First-principles data

1. Pt(cyclo[CCHCHCHCH]) adsorbed on Si-terminated PtSi(011) (axes b < a < c): rev-vdW-DF2 nearest surface Si distance from adsorbate Pt 2.32 Å, shortest adsorbate-surface Pt-Pt bond length 2.77 Å, nearest surface Si distance from adsorbate C 1.89 Å, longest C-C bond length in the adsorbate 1.54 Å, longest platinum-carbon bond length in the adsorbate 2.36 Å